| Formula | Symmetry | Case | Theory | Calculated energy gap [eV] |
|---|---|---|---|---|
| Sc4GaPS2 | P2/m | - | DFT (PBEsol) | 0.0 |
| MgHf2C | P63/mmc | on the lattice of MgTi2C | sX-LDA | 0.0 |